DFT results

crystal & symmetry & system & method & remark & result \\
\hline
B2 LaIn & - & geometry optimized at the r²SCAN level & HSE06 + Boltzmann transport with a constant relaxation time & the same calculation in r2SCAN missed its lab check on Hall coefficients for a constant mean free path; the lattice has imaginary phonons at 295 K in one or more functionals; the mean Hall coefficient's sign depends on the scattering that is assumed & weak-field ordinary Hall coefficient at 295 K -12.6 ×10⁻¹⁰ m³/C \\
Cu₂O(100) model of the Cu native oxide, with 5.6 bridging OH sites per nm² & - & reaction O-H* + Hf(OiPr)4 → O-Hf(OiPr)3* + iPrOH (Hf(OiPr)4 = tetraisopropoxohafnium), A = 1.43 nm² per cell & HSE06-D3(BJ)//r2SCAN+rVV10 & r2SCAN+rVV10 missed its lab check on barriers; crowded by its periodic images & ETS − E(separated reactants) -1.72 eV \\
gaseous TaF5(OH2) & - & name: aquapentafluorotantalum & ωB97M-V//ωB97X-D3(BJ) & not checked against measurements & adiabatic ionization energy (rearranged cation) 11.88 eV; vertical EA 0.14 eV; EA_ad 0.72 eV; VDE (anion) 1.97 eV \\
gaseous AlH2(NiPr2) & - & name: (diisopropylamido)dihydridoaluminium & ωB97X-D3(BJ) & - & Hirshfeld charge on Al 0.47 e; q_Hirshfeld of each terminal H on the central Al -0.17 e; Hirshfeld charge on the diisopropylamido ligand -0.14 e \\
the gas-phase reaction SbH2(OH) → SbH2 + OH & - & - & ωB97M(2)//PBE0-D3(BJ) & not checked against measurements & BDE_298 323.0 kJ mol⁻¹ \\
Ti at the Σ19 (116)[1-10] symmetric tilt grain boundary in bcc Mo & - & one solute atom per 0.61 nm² & r²SCAN & this method missed its lab check & lowest segregation energy, referenced to a substitutional site in bulk Mo (negative values favour segregation) -0.10 eV \\
Pd3Bi & Pmma & r2SCAN structure, axes c < b < a & r2SCAN + Boltzmann transport with a constant mean free path & this method missed its lab check; a component's sign depends on the scattering that is assumed & low-field Hall coefficient R0 for H ∥ a at T = 295 K -0.702 ×10⁻¹⁰ m³/C; ordinary Hall coefficient for B ∥ b and ωcτ ≪ 1 at 295 K (RH < 0 for electrons) -4.33 ×10⁻¹⁰ m³/C; low-field ordinary Hall coefficient RH at 295 K for B ∥ c -2.12 ×10⁻¹⁰ m³/C; ordinary Hall coefficient R0 in the weak-field limit at 295 K, averaged over directions (negative for electron-like carriers) -2.38 ×10⁻¹⁰ m³/C \\
organosilicate glass (SiCOH) with CH2 as a quarter of its bridges (modelled as Si32C16O48H32) & - & reaction Si-O + HBr → Si-Br + H-O of one molecule with one Si-O bond, at one 1.64 Å bond picked for a low transition state, with the attacked Si bonded to 3 O and 1 C, and the leaving O to 2 Si at an angle of 135° to the bond & rev-vdW-DF2 on r2SCAN+rVV10 geometries & the same calculation in r2SCAN+rVV10 missed its lab check on reaction energies; the glass is a bond-switching model & energy of reaction from the separated gas molecule and glass, negative when energetically favored 0.34 eV \\
a-SiCN:H with 39 at.% H (modeled as Si₃₆N₂₂C₂₈H₅₄) & - & reaction Si-CH3 + HF → Si-F + CH4 of one molecule with one Si-CH3 bond, at one 1.87 Å bond picked as typical, with the attacked Si bonded to 1 H and 3 C, and the leaving C to 3 H and 1 Si at angles of 105°, 113° and 114° to the bond, at the transition state & r2SCAN+rVV10 & the glass is a bond-switching model & magnitude of the imaginary frequency with all other glass atoms fixed 518 1/cm; distance of the departing carbon atom from the attacked silicon atom 2.16 Å; Si–F_mol distance at the attacked Si 2.26 Å; r(F_mol···H_transferred) 1.29 Å; distance d(C–H) between the leaving and transferred atoms 1.26 Å \\
electron-induced dipolar dissociation of gaseous CHClI₂ into I⁻ and CHClI⁺ & - & - & ωB97M-V//ωB97X-D3(BJ) & not checked against measurements & thermochemical threshold at 0 K 6.89 eV \\
CsCl-type Mg₀.₅Hg₀.₅ & - & geometry optimized at the r²SCAN level & r2SCAN+SOC + Boltzmann transport with a constant relaxation time & the same calculation in r2SCAN missed its lab check on Hall coefficients for a constant mean free path; the mean Hall coefficient's sign depends on the scattering that is assumed & weak-field ordinary Hall coefficient at 295 K 0.068 ×10⁻¹⁰ m³/C \\
a free-standing (110) film of 8 cation layers cut from monoclinic (P21/c) Hf0.5Zr0.5O2 & - & Hf and Zr in alternate planes, with 2 × (O replaced by 2 F) on each face per 38 Å² cell & r2SCAN+rVV10 & not checked against measurements & expansion (+) or contraction (−) of the 1–2 cation layer spacing relative to bulk (numbering starts at the face with the higher vacuum level) 3.7 %; expansion (+) or contraction (−) of the 2–3 cation layer spacing relative to bulk (numbering starts at the face with the higher vacuum level) -2.2 %; expansion (+) or contraction (−) of the 3–4 cation layer spacing relative to bulk (numbering starts at the face with the higher vacuum level) 2.2 %; expansion (+) or contraction (−) of the 4–5 cation layer spacing relative to bulk (numbering starts at the face with the higher vacuum level) -1.0 %; expansion (+) or contraction (−) of the 5–6 cation layer spacing relative to bulk (numbering starts at the face with the higher vacuum level) 2.0 %; expansion (+) or contraction (−) of the 6–7 cation layer spacing relative to bulk (numbering starts at the face with the higher vacuum level) -2.1 % \\
gaseous GeCl2(PH3) & - & name: dichloro(phosphine)germanium & r2SCAN-D4//ωB97X-D3(BJ) & not checked against measurements & vertical ionization potential 9.01 eV; IP_ad 8.47 eV; adiabatic electron affinity (AEA) with the anion as a loose complex of fragments 1.27 eV; vertical detachment energy (VDE) of the anion as a loosely bound fragment complex 1.87 eV \\
gaseous MoH2Cl2⁻ & - & quartet, anion of: dichlorodihydridomolybdenum & B2GP-PLYP-D3(BJ)//ωB97X-D3(BJ) & the doublet is spin-contaminated, so the true gap may differ much & electronic energy of the doublet relative to the quartet 0.58 eV \\
CF(ads) on a-HfO₂, OH site density 6.7 /nm² & - & coverage 0.84 per nm², reacted: split into CO (with O from the surface, on Hf) and F (on Hf), 1 C-F bond opened & HSE06-D3//r2SCAN+rVV10 & not checked against measurements; one small patch, and a learned potential made the glass; other products may be lower & ΔE_ads, reactive, from the gas phase (exothermic < 0) -3.19 eV \\
W (tungsten) & Im-3m & zinc on the tungsten site at a pure edge dislocation with Burgers vector along ⟨100⟩, Burgers vector b = ⟨100⟩, ξ = ⟨011⟩, glide on (011), linear defect density of 1 per 8.9 Å & PBEsol & - & Zn nearest-neighbour distance in bulk 2.75 Å; Löwdin atomic charge on Zn (bulk) 1.11 e \\
surface dissociation of adsorbed Si₂ to 2 adsorbed Si atoms on the aluminum-terminated (110) facet of Al₃Ti & - & - & rev-vdW-DF2 & not checked against measurements & ΔEr (each adsorbed species calculated separately) -0.15 eV \\
Si-terminated bare CoSi₂(111) surface (outermost trilayer Si-Co-Si) & - & Cl atom (bonded to Si of the surface) of reacted MoCl5 (split into Cl3Mo (on Co and Si), Cl (on Co and Si) and Cl (on Si)), areal coverage of 0.91 per square nanometer & PBEsol ΔSCF on r2SCAN+rVV10 geometries & its lab check passed, but had no case like this; other products may be lower & BE(Cl 2p3/2) relative to the Fermi edge with single-line experimental calibration 198.37 eV \\
CuS₂ (copper disulfide) & Pnnm & (101) surface orientation, [010] transport direction, no grain boundaries, purely diffuse surface scattering & r2SCAN + a Boltzmann size-effect model & not checked against measurements; its bulk resistivity comes from a calculation that missed its lab check & ρ(295 K) of a square wire, w = h = 5 nm 48.6 μΩ-cm; ρ(295 K) of a square wire, w = h = 10 nm 37.2 μΩ-cm; ρ(295 K) of a square wire, w = h = 20 nm 31.5 μΩ-cm \\
beta-silicon nitride & P6₃/m & point defect N_{Si}, total spin moment of 0 μB in the -3 charge state and 1 μB in the -4 charge state, with a metastable structure in the -3 charge state & r²SCAN & a lower electronic state was found; one charge is never the lowest (negative U); the same atoms are lower as another defect; an unsure charge correction; one vibration describes it poorly; such values missed their lab check & S (q = -3, from the q = -4 geometry) 17; ħΩ (charge -3, -3/-4 configuration coordinate) 53 meV; ħΩ (charge -4, -3/-4 configuration coordinate) 55 meV; full width at half maximum of the emission band at 0 K for hole capture at charge -4 0.45 eV \\
(0001)-oriented α-Al₂O₃ with its surface hydroxylated to 15.3 bridging OH per nm² & - & Hf atom (in C3H9HfO3; bonded to 3 O, and to 3 O of the surface) of the adsorbed product of the step O-H* + Hf(OMe)4 → O-Hf(OMe)3* + MeOH, areal coverage of 0.73 per square nanometer & HSE06 ΔSCF on r2SCAN+rVV10 geometries & its lab check passed, but had no case like this; its calibration, in a metal, may not carry over; the product may have lower forms; less sure for a transition metal in a compound & binding energy Eb of the hafnium 4f7/2 level with respect to the vacuum level of the surface without adsorbates (calibrated to one measured line) 19.92 eV \\
gas-phase reaction TiCl4(OH2) → TiCl4 + H2O & - & - & PBE0-D3(BJ) & not checked against measurements & BDE_298 29.6 kJ mol⁻¹; reaction entropy change at 298 K, 1 bar 122 J/(mol K) \\
free pair of neutral potassium and barium atoms & - & lowest electronic state found, relative to the separated-atom limit & scalar-relativistic Hartree-Fock & not checked against measurements & interaction energy ΔE_int at 0.6 Å 1043.4 eV; interaction energy ΔE_int at 0.7 Å 636.7 eV; interaction energy ΔE_int at 0.8 Å 417.2 eV; interaction energy ΔE_int at 0.9 Å 287.2 eV; interaction energy ΔE_int at 1 Å 201.4 eV; interaction energy ΔE_int at 1.1 Å 141.0 eV \\
gas-phase reaction PdCp(allyl) + H2 → Pd(allyl)H + CpH & - & - & transition-state theory on ωB97M-V//PBE0-D3(BJ) & not checked against measurements; the saddle lies below the separated products; oxidative addition wasn't searched & log10 of the rate per molecule in s⁻¹ at a co-reactant partial pressure of 100 Pa and 200 °C -7.8; log10 of the rate per molecule in s⁻¹ at a co-reactant partial pressure of 100 Pa and 300 °C -5.8; log10 of the rate per molecule in s⁻¹ at a co-reactant partial pressure of 100 Pa and 400 °C -4.3 \\